Computed values

Task: estimate the PBE0-D3(BJ)//ωB97X-D3(BJ) result for gaseous WOI (name: iodooxotungsten) (remark: not checked against measurements; probably a little low, as the bonds to iodine come out too short).
Answer: vertical electron affinity 1.62 eV

Task: estimate the r2SCAN-D4//ωB97X-D3(BJ) result for gaseous SiHF (name: fluorosilylene) (remark: not checked against measurements).
Answer: vertical electron affinity 0.87 eV and anion vertical detachment energy 1.04 eV